Calculated properties

HISS gives near-interfacial V_O defect with one S atom added, a-SiO2 on a-InGaZnO4 (z = 1.3 Å into amorphous InGaZnO4, with z = 0 at interface 1) (remark: one site in one model; not checked against measurements) a S binding energy at fixed charge state q = 0 (free-atom reference, positive = bound) of 4.35 eV and a binding energy E_b referenced to an isolated S atom, positive for a bound state, for the Fermi level at the conduction band minimum of amorphous InGaZnO4 of 4.35 eV.

HISS gives near-interfacial V_O defect with one S atom added, a-Al2O3 on a-InGaZnO4 (z = 0.6 Å into amorphous Al2O3, with z = 0 at interface 1) (remark: one site in one model; a lower structure may be missing; includes a wider rearrangement of the stack; its depth differs with its charge; not checked against measurements) an E_bind of S (isolated-atom reference, positive = stable against loss of the atom), E_F at the amorphous InGaZnO4 VBM of 5.21 eV and an E_bind of S (isolated-atom reference, positive = stable against loss of the atom), E_F at mid-gap of amorphous InGaZnO4 of 1.66 eV.

HISS gives near-interfacial V_O defect with one S atom added, a-Al2O3 on a-In3GaZn2O8 (z = 0.4 Å into amorphous Al2O3, with z = 0 at interface 1) (remark: one site in one model; a lower structure may be missing; the passivant doesn't stay bonded at the defect; its depth differs with its charge; not checked against measurements) an E_bind of S (isolated-atom reference, positive = stable against loss of the atom), E_F at the amorphous In3GaZn2O8 VBM of 4.70 eV and an E_bind of S (isolated-atom reference, positive = stable against loss of the atom), E_F at mid-gap of amorphous In3GaZn2O8 of 1.51 eV.

DFT-r2SCAN predicts that the Si_DB–S complex (Si back-bonded to Ge, O and Si) close to the interface of the HfO2/SiO2 bilayer with Si0.75Ge0.25(001) fully strained to Si (distance into Si0.75Ge0.25 from interface 1: 0.6 Å (upper (001) face of Si0.75Ge0.25, SiO2 overlayer)) (remark: one site in one model; the site was built around H, so may be tight; a lower structure may be missing; not checked against measurements) has a S binding energy at fixed charge state q = 0 (free-atom reference, positive = bound) of 3.79 eV, a S binding energy at fixed charge state q = -1 (free-atom reference, positive = bound) of 4.57 eV, a S BE w.r.t. isolated atom (Fermi level at Si0.75Ge0.25 VB maximum, positive = bound) of 3.79 eV, a sulfur binding energy referenced to the isolated atom (Fermi energy at the center of the Si0.75Ge0.25 bandgap, positive if favorable) of 3.97 eV and an energy gain on capture of a neutral S atom from vacuum (Fermi level at the Si0.75Ge0.25 conduction-band minimum, positive if exothermic) of 4.26 eV.